Q: What does rev-vdW-DF2 give for the reaction CH2C(O)CHCHCHCHCH* → CH2C(O)CHCHCH* + C2H2* on Mo(110) (remark: this method missed its lab check)?
A: The activation energy from the adsorbed reactant is 0.78 eV.

Task: estimate the RPBE//rev-vdW-DF2 result for the reaction H2* → 2 H* on Ru(10-15) precovered with 5.9 C2H5 per nm² (1.35 nm² cell) (remark: the layer rearranges into a lower form than its reference; it may split as it lands; the barrier may be too high, as the path starts above the reactants' lowest state; counts from the reactant's rearranged layer; the top may be too high, as its layer is in a higher form than the reactant's; the search may have missed a lower arrangement of the layer).
Answer: activation energy from the adsorbed reactant 0.80 eV